Simulation summary

## hexagonal UReB3 in #194
DFT-r2SCAN results
average imaginary part of the interband relative permittivity (800–2500 nm): 36

## rhombohedral BaSrCuGe in #160
r²SCAN+rVV10 results
average imaginary part of the interband relative permittivity (800–2500 nm): 20

## Hf2PtCu3 in P4mm
DFT-r2SCAN results
average imaginary part of the interband relative permittivity (800–2500 nm): 21

## hexagonal NbNiP2 in #194
DFT-r2SCAN results
average imaginary part of the interband relative permittivity (800–2500 nm): 20

## orthorhombic Sc4SiCBi in #63
DFT-r2SCAN results
average imaginary part of the interband relative permittivity (800–2500 nm): 17

## HfZn11Al in C2/m
DFT-r2SCAN results
average imaginary part of the interband relative permittivity (800–2500 nm): 35

## Sc6GeP2S3 in C2/m
DFT-r2SCAN results
average imaginary part of the interband relative permittivity (800–2500 nm): 4.9

## monoclinic Mo3Al4Ge2 in #5
DFT-r2SCAN results
average imaginary part of the interband relative permittivity (800–2500 nm): 23